Computed values

| compound | space group | method | result |
|---|---|---|---|
| Y2AlSe | No. 63 | r2SCAN | partial DOS of Y 4d states at EF per eV and Y atom 0.62; partial DOS of Al 3p states at EF per eV and Al atom 0.30; partial DOS of Se 4p states at EF per eV and Se atom 0.049 |
| Ag2AuGa8 | No. 12 | r2SCAN | partial DOS of Ag 4d states at EF per eV and Ag atom 0.057; partial DOS of Au 5d states at EF per eV and Au atom 0.095; partial DOS of Ga 4s states at EF per eV and Ga atom 0.090; partial DOS of Ga 4p states at EF per eV and Ga atom 0.25 |
| Sc5Rh | No. 12 | r2SCAN | partial DOS of Sc 3d states at EF per eV and Sc atom 0.74; partial DOS of Rh 4d states at EF per eV and Rh atom 0.20 |
| EuIn2 | No. 194 | r2SCAN | partial DOS of Eu 5d states at EF per eV and Eu atom 0.15; partial DOS of Eu 4f states at EF per eV and Eu atom 0.15; partial DOS of In 5s states at EF per eV and In atom 0.006; partial DOS of In 5p states at EF per eV and In atom 0.068 |